The 119Sn Mössbauer parameters of Sn2NiZr6H10 in P-62c was studied in r²SCAN, where its isomeric shift of Sn referred to CaSnO3 or SnO2 equals 1.71 mm/s, its quadrupole splitting ΔE_Q of Sn equals -0.93 mm/s, its tin electric field gradient (V_zz) equals 11.2 ×10²¹ V/m² and its η of the EFG at Sn equals 0.00.